Calculations on KTlTe3 in C2/c (gap: own, wavelength: 2000, thickness: 500) with r2SCAN+rVV10 with independent particles and r2SCAN+rVV10's gap, at 2000 nm yield a refractive index at 2000 nm (for photon energies below the direct gap) of 4.20 and a double refraction at 2000 nm (if that is longer than the direct-gap wavelength) of 2.058.